* tetragonal Ru₅Ti₄Hf in P4/mmm: DFT-r2SCAN resistivity–mean free path product along the worst axis 21.5 ×10⁻¹⁶ Ω m²
* orthorhombic MnSAt in Pmmn: r2SCAN+rVV10 resistivity–mean free path product along the worst axis 505 ×10⁻¹⁶ Ω m²
* hexagonal CuScGe in P6₃mc: DFT-r2SCAN resistivity–mean free path product along the worst axis 130 ×10⁻¹⁶ Ω m²
* orthorhombic Ga₂Pt₅Fe in Cmmm: DFT-r2SCAN resistivity–mean free path product along the worst axis 37.4 ×10⁻¹⁶ Ω m²
* orthorhombic RhMgPr in Pnma: DFT-r2SCAN resistivity–mean free path product along the worst axis 30.2 ×10⁻¹⁶ Ω m²
* monoclinic Ga₃Nb₄Ti₂C₃ in C2/c: DFT-r2SCAN resistivity–mean free path product along the worst axis 28.1 ×10⁻¹⁶ Ω m²
* monoclinic YBa₂Te₃ in C2/m: r2SCAN+rVV10 resistivity–mean free path product along the worst axis 37.7 ×10⁻¹⁶ Ω m²
* orthorhombic NiLuGe₃ in Cmmm: DFT-r2SCAN resistivity–mean free path product along the worst axis 52.4 ×10⁻¹⁶ Ω m²
* monoclinic Al₇Ga₂W₂ in C2/m: DFT-r2SCAN resistivity–mean free path product along the worst axis 37.7 ×10⁻¹⁶ Ω m²
* Pt3ZnB in C2/m: DFT-r2SCAN resistivity–mean free path product along the worst axis 17.7 ×10⁻¹⁶ Ω m²
* Sc5Cu4Zn in P4/mmm: DFT-r2SCAN resistivity–mean free path product along the worst axis 13.4 ×10⁻¹⁶ Ω m²
* orthorhombic Fe₃NbB₂ in Cmmm: DFT-r2SCAN resistivity–mean free path product along the worst axis 18.1 ×10⁻¹⁶ Ω m², spin polarisation of the current 16 %
* Mn2TaAl in P4/mmm: DFT-r2SCAN resistivity–mean free path product along the worst axis 11.9 ×10⁻¹⁶ Ω m², spin polarisation of the current 25 %
* hexagonal InAuTi in P6₃/mmc: DFT-r2SCAN resistivity–mean free path product along the worst axis 28.2 ×10⁻¹⁶ Ω m²
* orthorhombic Ni₂W in Immm: DFT-r2SCAN resistivity–mean free path product along the worst axis 16.7 ×10⁻¹⁶ Ω m²
* monoclinic PtSbAs in P2₁/c: DFT-r2SCAN resistivity–mean free path product along the worst axis 62.5 ×10⁻¹⁶ Ω m²
* monoclinic Pt₆Ni₂Mn in C2/m: DFT-r2SCAN resistivity–mean free path product along the worst axis 27.4 ×10⁻¹⁶ Ω m²
* tetragonal Ag₂Mg₉Sr in I4₁/amd: DFT-r2SCAN resistivity–mean free path product along the worst axis 29.6 ×10⁻¹⁶ Ω m²
* monoclinic Ir₂GeSi in P2₁/m: DFT-r2SCAN resistivity–mean free path product along the worst axis 27.9 ×10⁻¹⁶ Ω m²
* orthorhombic Zn₅Cu₄Y₂ in Immm: DFT-r2SCAN resistivity–mean free path product along the worst axis 20.4 ×10⁻¹⁶ Ω m²
* monoclinic RhLa₃C₄ in C2/m: DFT-r2SCAN resistivity–mean free path product along the worst axis 63.8 ×10⁻¹⁶ Ω m²
* V4MoRu3 in Pmmm: DFT-r2SCAN resistivity–mean free path product along the worst axis 12.6 ×10⁻¹⁶ Ω m², spin polarisation of the current 13 %
* PdVSe4 in C2/m: r2SCAN+rVV10 resistivity–mean free path product along the worst axis 78.6 ×10⁻¹⁶ Ω m²
* tetragonal AuNi₄Y₂Ge₃ in P4̄m2: DFT-r2SCAN resistivity–mean free path product along the worst axis 17.5 ×10⁻¹⁶ Ω m²